Calculated properties

Calculations on gaseous RhClBr (name: bromochlororhodium) with binary-encounter-Bethe (BEB) theory on G0W0 levels//ωB97X-D3(BJ) (remark: not checked against measurements) yield an electron-impact ionization rate constant (Maxwellian EEDF, Te = 2 eV) of 3.7e-16 m³/s, an electron-impact ionization rate constant (Maxwellian EEDF, Te = 3 eV) of 3.2e-15 m³/s, an electron-impact ionization rate constant (Maxwellian EEDF, Te = 5 eV) of 2e-14 m³/s and an electron-impact ionization rate constant (Maxwellian EEDF, Te = 10 eV) of 1e-13 m³/s.